Calculations on a bilayer of α-In2Se3-type In2S3 (fourfold side down) on α-In2Se3-type In2S3 (fourfold side up) in AcBbA AbBcA stacking (sites lettered from the bottom, anions in capitals) with DFT (LDA) (remark: not checked against measurements; a layer's own planes slip at some shifts, so it may keep its form only by symmetry) yield a relative stacking energy ΔE (reference: AcBbA BcCaB) of 77.41 meV per unit cell and a spacing of the atomic planes bounding the van der Waals gap of 3.681 angstrom.